Formula	Case	Method	Remark	Energy of formation for net charge +1 with the electron chemical potential at the VBM [eV]	Energy of formation for net charge 0 with the electron chemical potential at the VBM [eV]	Energy of formation for net charge -1 with the electron chemical potential at the VBM [eV]
vacancy-ordered double perovskite Cs₂TeI₆	substitutional barium on the cesium site, equilibrated with the crystal's decomposition phases	r2SCAN+rVV10 with HSE06 band edges	further charges may be stable	-0.10	1.34	3.60
orthorhombic Bi₂Se₃	substitutional tin on the bismuth site, growth environment most conducive to this defect, lattice site 4c (0.01, 0.25, 0.17)	r2SCAN+rVV10 with HSE06 band edges	further charges may be stable	0.03	0.65	1.25